Computed values

Within TASK, V_O defect in the interface region of a-Y2O3 on a-SiO2 (0.2 Å into the amorphous SiO2 from interface 1, at a site bonded to 2 Si + 1 Y) (remark: one site in one model; not converged with the cell's size; the same calculation in HSE06 missed its lab check) is found to have an E(+2/0) − EV, with EV of amorphous Y2O3 of 0.78 eV.
Within r²SCAN with HSE06 band edges, Ta at an interstitial site (Ta_i) in zincblende zinc sulfide (remark: a lower state may be missing; spin-orbit coupling matters here, and is left out; less sure for a partly filled d or f shell; a charge may not be stable; an unsure finite-size correction; the host's gap may be too narrow) is found to have a (5+/4+) charge transition level above the VBM of 0.15 eV, a (5+/4+) charge transition level below the CBM of 3.23 eV, a (4+/3+) charge transition level above the VBM of 0.20 eV and a (4+/3+) charge transition level below the CBM of 3.18 eV.
The etch step *Ga + *NH2 + HCl(g) → *Ga-Cl + NH3(g) (HCl turning NH2 into NH3) on (0001)-oriented GaN whose top Ga sites are 75% NH2-covered and otherwise NH3-covered (1.05 nm² cell) was studied in RPBE//r²SCAN+rVV10 (remark: not checked against measurements; a higher saddle may lie on the way; the polar slab has an unscreened field; the saddle covers only a later part of the step; the saddle may be that of another motion), where its ΔE‡ relative to the initial state equals 1.11 eV and its saddle-point energy relative to the separated reactants equals 0.71 eV.
Within HSE06, P substituting for O (P_O) in zincite (zinc oxide) (net spin 1 μB at charge +6 and 0 μB at charge +5) (remark: it has rearranged away from the named sites; the same atoms are lower as another defect; an unsure charge correction; one vibration describes it poorly; such values missed their lab check) is found to have a Huang–Rhys factor for lattice relaxation after the charge-state change +5 → +6, evaluated in charge state +6 of 79, an effective phonon energy ħΩ in charge state +6, along the +6/+5 configuration coordinate of 12 meV, a Huang–Rhys factor for lattice relaxation after the charge-state change +6 → +5, evaluated in charge state +5 of 69, an effective phonon energy ħΩ in charge state +5, along the +6/+5 configuration coordinate of 12 meV and a free-to-bound emission linewidth at 0 K (electron capture in charge state +6) of 0.32 eV.
Within r²SCAN+rVV10, a lone Cr adatom on an octahedrally coordinated (1T) SnS2 monolayer (remark: this method missed its lab check on barriers; may depend on the cell and k-mesh) is found to have a surface migration energy by the hopping mechanism, easiest direction of 1.249 eV.
gaseous PtCl2(PMe3) (name: dichloro(trimethylphosphine)platinum) was studied in binary-encounter-Bethe (BEB) theory on G0W0 levels//ωB97X-D3(BJ) (remark: not checked against measurements), where its maximum total electron ionization cross section σ_max equals 27.7 Å² and its electron energy at the peak of the ionisation cross section equals 69 eV.
Within LDA on PBEsol geometries, randomly placed W atoms on Ta sites in Ta in Im-3m (25.0 per 100 lattice sites) is found to have a density of states at the Fermi level of 0.98 states/(eV atom).
Pca2_1 ZrO2:Mg with 3.12% Mg on the cation sublattice and 1.56% compensating plus 3.12% uncompensated V_O on the O sublattice (stress-free, one quasi-random Zr31MgO61 cell, uniform polarization reversal with oxygen crossing the cation planes, through Pbcm) was studied in r²SCAN+rVV10 (remark: this method missed its lab check; real films switch at far lower fields), where its intrinsic switching field from the maximum slope of the energy path, forward equals 12.4 MV/cm and its intrinsic Ec from the steepest slope of the path (backward) equals 11.9 MV/cm.
Ta(NH)F5* → Ta(NH)F4* + F* on the N-terminated ε-TaN(10-11) surface was studied in harmonic transition-state theory on optB88-vdW//rev-vdW-DF2 (remark: the same calculation in rev-vdW-DF2 missed its lab check on barriers), where its log10 of the forward rate coefficient in s⁻¹ at 200 °C equals 12.1, its log10 of the forward rate coefficient in s⁻¹ at 300 °C equals 12.3, its log10 of the forward rate coefficient in s⁻¹ at 400 °C equals 12.3 and its log10 of the reverse rate coefficient in s⁻¹ per surface site at 300 °C, for unit coverages of the reacting species equals 1.1.
gas-phase ligand exchange between Ti(CH3)Cl3 and SiH2Cl2 to form TiH(CH3)Cl2 and SiHCl3 was studied in CCSD(T)//ωB97X-D3(BJ) (remark: not checked against measurements; its basis overbinds saddles with such heavy atoms, so the barrier is probably too low), where its activation enthalpy ΔH‡ at 298 K for the singlet pathway from isolated reactants equals 118.7 kJ mol⁻¹.
Within HSE06 at r²SCAN's lattice, B on Al's site next to Y on Al's site in wurtzite AlN in P63mc (charge -1, Cs symmetry, local vibrational mode: the 3rd highest of 3, mostly of atoms other than the defect's B, in a phonon gap) (remark: its lab check passed, but had no case like this) is found to have a harmonic vibrational wavenumber of 603 cm^-1.
Within harmonic transition-state theory on optB88-vdW//rev-vdW-DF2, the reaction Rh(CH2CHCHCH2)(Cp)* → Rh(CH2CHCHCH)(Cp)* + H* on Rh(111) precovered with 12.7 H per nm² (1.57 nm² cell) (remark: the same calculation in rev-vdW-DF2 missed its lab check on clean surfaces' barriers; an adsorbate's ring lies on the surface, and has nearly left its metal; an adsorbed state may be short-lived; may be too fast, as any rise to the separated fragments isn't counted) is found to have a log10 of the forward rate coefficient in s⁻¹ at 200 °C of 0.9, a log10 of the forward rate coefficient in s⁻¹ at 300 °C of 3.0 and a log10 of the forward rate coefficient in s⁻¹ at 400 °C of 4.5.
heavily Cd-doped InAlP2 (P-4m2) with 6.25% substitution on the In sublattice (6.8×10²⁰ cm⁻³) (ordered alloy, periodic array of neutral dopants, at the undoped r2SCAN lattice, no spin-orbit coupling) was studied in r2SCAN (remark: not checked against measurements), where its EC at 0.21 of ΓZ minus E_CBM (undoped host) equals 0.133 eV, its doping-induced change in the energy of the electron valley at 0.21 along the Γ→Z line above the conduction band edge equals 0.002 eV, its undoped-host energy of the conduction-band valley at R measured from the conduction band minimum equals 0.264 eV and its change on doping in the energy of the conduction valley at R relative to the band edge equals 0.006 eV.
The N-vacancy pair (N_i–V_Al) in Al3Y in P63/mmc (in a hole beside the vacant site) was studied in r2SCAN (remark: not checked against measurements), where its formation energy relative to the most stable N site in the extreme Al-rich limit, where a native defect has zero formation energy equals 1.91 eV, its formation energy relative to the most stable N site in the extreme Y-rich limit, where a native defect has zero formation energy equals 0.73 eV and its defect formation energy relative to the lowest-energy N site, with chemical potentials halfway between their extremes equals 1.32 eV.
Within ωB97M-V//ωB97X-D3(BJ), gaseous Mn2(CO)10 (name: dimanganese decacarbonyl) is found to have an energy of the relaxed cation relative to the cation at the neutral geometry of -0.41 eV.
Within one-shot HSE06 on r²SCAN+rVV10 orbitals and geometries, a vacuum-separated ZrO2 (-101) slab containing 8 cation layers and constructed from the monoclinic structure (space group P21/c) (with 5 H2O taken up on each face per 35 Å² cell) (remark: not checked against measurements; some molecules are loosely bound and turn easily; sensitive to the arrangement of H) is found to have a Δ(E_vac − E_VBM) relative to the bare film (bulk VBM, mean of the two faces) of -0.59 eV.
Lu-doped wurtzite GaN with Lu on 33.3% of cation sites ((0001) film at +2% biaxial strain, one quasi-random Ga32Lu16N48 cell, single domain) was studied in PBEsol (remark: not checked against measurements), where its piezoelectric coefficient e33 equals 2.32 C/m², its piezoelectric coefficient e31 equals -0.51 C/m², its piezoelectric coefficient e15 equals -0.17 C/m² and its clamped-film piezoelectric coefficient e31,f equals -1.88 C/m².
Co substituting for Si (Co_Si) in sinoite (disilicon dinitride oxide) (charge +1, spin 3, about C1 symmetry, nucleus: Si with 1 O at 1.61 Å and 3 N at 1.71 to 1.76 Å, 3.22 Å from the atom with the most spin, mean of 2 alike) was studied in HSE06 (remark: the isotropic part lacks core polarization), where its ²⁹Si isotropic hyperfine coupling constant equals 3.82 MHz and its b(²⁹Si) (A∥ = a + 2b) equals -0.35 MHz.
Within DD-PBE0 on HSE06 geometries, the Ge-N pair (Ge_Y–N_O) in bixbyite yttrium oxide (charge +3, spin 1/2, on the Y site with 6 O at a mean 2.28 Å, about C1 symmetry) is found to have a total spin-up minus spin-down population of the Ge atoms of -0.01 electrons, a total spin-up minus spin-down population of the N atoms of 0.72 electrons, a total spin-up minus spin-down population of the O atoms of 0.27 electrons and a total spin-up minus spin-down population of the Y atoms of 0.01 electrons.
RuSi in Pm-3m (under a constant hydrostatic pressure of 4 GPa, in shear on (110) along [001], other stresses relaxed, stress and strain counted from the hydrostatic state) was studied in RPBE (remark: past the first instability in r2SCAN), where its τ_true at shear strain γ = 35% equals 15.8 GPa, its τ_true at shear strain γ = 38.5% equals 15.7 GPa and its τ_true at shear strain γ = 42% equals 15.4 GPa.
Within LC-ωPBE-D3(BJ)/SMD//B3LYP-D4, aqueous peracetic acid oxidizing the Ge-Ge bond of the SiGe model cluster Ge(GeH3)(SiH3)(OH)-GeH3 (3 further explicit waters, etchant at 1 mol/L, one-step oxidation) (remark: this method missed its lab check; the change with temperature is unreliable; ωB97M-V's barriers for Ge and SiGe are far above those from measured etch rates) is found to have a log10 of the pseudo-first-order Eyring rate constant per bond in s⁻¹ at 80 °C and 1 mol/L etchant of -9.5.
Within PBEsol ΔSCF on r²SCAN+rVV10 geometries, a surface Hf atom (bonded to 3 O, 4 F and H; 2.1 Å below the adsorbate-free surface's top heavy atom) beside intact adsorbed SiH2(NHtBu)2 on fluorinated m-HfO2(-111) slab with 18.3 F atoms per nm² of surface (coverage 0.76 per nm²) (remark: its lab check passed, but had no case like this; the surface is metastable, as it has a lower form; its calibration, in a metal, may not carry over; a bond of the surface opens; less sure, as electrons probably drifted into a level that the hole pulls down; less sure for a transition metal in a compound) is found to have a Hf 4f7/2 binding energy (referenced to the vacuum level of the adsorbate-free surface, calibrated to one measured line) of 23.84 eV.
Within DD-PBE0 on HSE06 geometries, Au on a lattice site (Au_C) in diamond (carbon) (charge +1, spin 1, about C3v symmetry, nucleus: Au with 7 C at 1.90 to 2.52 Å, part of the defect and with the most spin) is found to have an atomic spin population (Voronoi partitioning) of 0.377 electrons.
Within PBEsol (partly with r²SCAN force constants) + T-matrix and Boltzmann transport, Cr substituting for Al (Cr_Al) in zincblende aluminum phosphide (charge +1, 2 unpaired electrons, no free-carrier scattering, 1e20 defects/cm³) (remark: the same calculation in r2SCAN missed its lab check on dopants that give free carriers; the defect's scattering is probably a little low; leaves out scattering by the defect's spin or reorientation) is found to have a mean phonon-defect scattering rate τ⁻¹ at a frequency of 1 THz of 0.12 ns⁻¹, a mean phonon-defect scattering rate τ⁻¹ at a frequency of 1.5 THz of 0.69 ns⁻¹, a mean phonon-defect scattering rate τ⁻¹ at a frequency of 2 THz of 2.6 ns⁻¹, a mean phonon-defect scattering rate τ⁻¹ at a frequency of 3 THz of 36 ns⁻¹, a mean phonon-defect scattering rate τ⁻¹ at a frequency of 4 THz of 63 ns⁻¹ and a mean phonon-defect scattering rate τ⁻¹ at a frequency of 6 THz of 56 ns⁻¹.